Calculated properties

Q: What does PBEsol + Kubo-Greenwood give for randomly placed P atoms on Si sites in NiSi (Pnma) (3.1 per 100 lattice sites, or 6% of the Si sites, atoms at rest, averaged over directions) (remark: not checked against measurements; the extrapolation to zero broadening is over 20% unsure)?
A: The ρ0 is 7.1 uOhm cm and the ratio of residual resistivity ρ0 to defect content is 2.3 μΩ cm per % of sites.

Task: estimate the r²SCAN + Kubo-Greenwood on PBEsol geometries result for randomly placed Mo vacancies in Mo3Si (Pm-3n) (12.0 per 100 lattice sites, or 16% of the Mo sites, atoms at rest, averaged over directions) (remark: not checked against measurements).
Answer: ρ0 135 uOhm cm and ratio of residual resistivity ρ0 to defect content 11 μΩ cm per % of sites